Simulation summary

DFT (LDA) gives a (10-10)-oriented slab of La2Pd6Al (thickness ≈ 10 Å, indices referred to the ordered cell) a near-Fermi-level density of states (DOS, window half-width ≈ 0.2 eV) of 0.437 states/eV per atom.